amorphous InGaZnO4, O atom (bonded to 2 Ga and 1 Zn; 2.68 Å from the defect) at interstitial H (charge -1; as a hydroxyl; nearest metals Ga at 2.3 Å, Ga at 2.4 Å, Ga at 2.7 Å, Zn at 2.7 Å and Zn at 2.7 Å) | r²SCAN (remark: such values missed their lab check; a learned potential made the glass; the structure isn't a minimum in HSE06; it may ionize in a larger cell; metals trap two of the electrons, and in HSE06 such forms are almost never as stable as charge +1; includes a lasting rearrangement of the glass) | quadrupole coupling C_Q of ¹⁷O: 4.62 MHz | field-gradient asymmetry η: 0.45